Formula; Space group; Case; Method; Result
orthorhombic GeHfO8Ti2; No. 65; -; LDA; energy of formation -3.11 eV per atom
InB3As4; R3m; at 10 GPa; HSE12; computed band gap 0.00 eV